Simulation summary

Crystal; Space group; Theory; Result
DyNiGa2; #63; r²SCAN; "dysprosium 5d density of states at the Fermi energy per eV per dysprosium atom 0.55; nickel 3d density of states at the Fermi energy per eV per nickel atom 0.30; gallium 4s density of states at the Fermi energy per eV per gallium atom 0.021; gallium 4p density of states at the Fermi energy per eV per gallium atom 0.24"
Cu3Au13; #38; r²SCAN; "copper 3d density of states at the Fermi energy per eV per copper atom 0.089; gold 5d density of states at the Fermi energy per eV per gold atom 0.086"
Ta3AsS3; #176; r²SCAN; "tantalum 5d density of states at the Fermi energy per eV per tantalum atom 0.64; arsenic 4s density of states at the Fermi energy per eV per arsenic atom 0.004; arsenic 4p density of states at the Fermi energy per eV per arsenic atom 0.14; sulfur 3p density of states at the Fermi energy per eV per sulfur atom 0.13"
Ba2Pt3AuBi4; #115; r2SCAN+rVV10; "barium 5d density of states at the Fermi energy per eV per barium atom 0.39; platinum 5d density of states at the Fermi energy per eV per platinum atom 0.35; gold 5d density of states at the Fermi energy per eV per gold atom 0.11; bismuth 6s density of states at the Fermi energy per eV per bismuth atom 0.049; bismuth 6p density of states at the Fermi energy per eV per bismuth atom 0.50"
V12RuGa3; #47; r²SCAN; "vanadium 3d density of states at the Fermi energy per eV per vanadium atom 1.29; ruthenium 4d density of states at the Fermi energy per eV per ruthenium atom 0.25; gallium 4s density of states at the Fermi energy per eV per gallium atom 0.021; gallium 4p density of states at the Fermi energy per eV per gallium atom 0.20"
LaAgZn2; #216; r²SCAN; "lanthanum 5d density of states at the Fermi energy per eV per lanthanum atom 0.79; lanthanum 4f density of states at the Fermi energy per eV per lanthanum atom 0.088; silver 4d density of states at the Fermi energy per eV per silver atom 0.039; zinc 3d density of states at the Fermi energy per eV per zinc atom 0.006"
Ba6SrCa8; R-3; r²SCAN; "barium 5d density of states at the Fermi energy per eV per barium atom 0.77; strontium 4d density of states at the Fermi energy per eV per strontium atom 0.49; calcium 3d density of states at the Fermi energy per eV per calcium atom 0.36"
Mn3RuIr12; #123; r²SCAN; "manganese 3d density of states at the Fermi energy per eV per manganese atom 0.51; ruthenium 4d density of states at the Fermi energy per eV per ruthenium atom 0.78; iridium 5d density of states at the Fermi energy per eV per iridium atom 0.79"